Calculated properties

Task: estimate the DFT-LDA result for Ti₃MoC₃ (Cmcm).
Answer: N(E) within ~0.4 eV of EF 0.366 states/eV per atom

Task: estimate the rev-vdW-DF2 result for a (1 1 0)-oriented TiNb₃ surface (Fm-3m) (18.4 Å slab).
Answer: WF 4.71 eV

Q: What does r²SCAN give for As substituting for P in BaPdCu₅P₂ (P4/mmm) (substitution level 1/8)?
A: The lattice parameter a is 4.171 Å, the unit cell dimension c is 8.621 Å, the average distance from the impurity site to the 5 nearest atoms is 2.432 Å and the relative change in volume per atom is 0.619 %.

Task: estimate the r²SCAN result for a (0 1 0)-oriented ordered Cd₀.₂₅Zn₀.₇₅S surface (Cm) (5.8 Å slab).
Answer: E_surf 0.48 J m⁻²

Q: What does HSE give for a (0001)-oriented Au₂Ga₂Sn surface (P6₃/mmc) (12.8 Å slab) (remark: doubtful)?
A: The N(E) within ~0.2 eV of EF is 0.359 states/eV per atom.

Q: What does r²SCAN give for a neutral Ru-on-Cr antisite in CrRu₃ (Imm2) (Cr-rich limit, 36-atom supercell)?
A: The formation energy E_f is -0.56 eV.

Task: estimate the HSE result for a (1 0 0)-oriented GaAl₄PAs₄ surface (Imm2) (8.0 Å slab).
Answer: mean nearest-neighbour (NN) spacing 2.397 Å, vertical distance between the film's topmost and bottommost nuclei 6.503 Å and separation of the closest pair of atoms 2.322 Å

Q: What does WC give for Al substituting for Rh in L12 TaRh₃ (16.7% Al doping)?
A: The N(E) within ~0.4 eV of EF is 0.541 states/eV per atom.

Q: What does GW (G₀W₀@r2SCAN) give for YGe₂TaO₈ (I-4m2)?
A: The calculated maximum gap around the Fermi energy is 5.544 eV and the calculated E_LUMO − E_HOMO is 5.544 eV.

Task: estimate the r²SCAN result for the (001) surface of Au8AgIn2 (Immm) (5.9 Å film).
Answer: mean nearest-neighbour (NN) spacing 2.807 Å, vertical distance between the film's topmost and bottommost nuclei 3.917 Å and separation of the closest pair of atoms 2.784 Å

Task: estimate the r2SCAN+rVV10 result for a neutral Cl vacancy in a sheet of PdCl2 (36-atom cell).
Answer: ionization potential (IP) 6.30 eV

Task: estimate the SCAN+rVV10 result for ordered Sn₀.₃₇₅Ge₀.₆₂₅ (Pmm2).
Answer: N(E) within ~0.4 eV of EF 0.082 states/eV per atom

Task: estimate the GGA-PBEsol result for a neutral vacancy on the Y sublattice in Mg₃Y₃PdCuAl (P3) (supercell of 27 atoms).
Answer: N(E) within ~0.4 eV of EF 0.742 states/eV per atom

Q: What does r2SCAN+SOC give for As substituting for S (next to 2 Ca and 4 Sn) in CaSn₃S₄ (Cmmm) (substitution level 1/16) (remark: doubtful: it includes the strain energy of another functional's geometry)?
A: The ΔE_sub is 1.27 eV.

Q: What does GGA-PBEsol give for a neutral vacancy on the Ge sublattice (next to 8 Nb and 2 W) in Nb₄WGe₃ (C2/c) (supercell of 32 atoms)?
A: The N(E) within ~0.4 eV of EF is 0.582 states/eV per atom.

Q: What does GGA-PBEsol give for a (0 1 0)-oriented Cd₃O₂S surface (Cc) (11.3 Å slab)?
A: The E_surf is 0.57 J m⁻².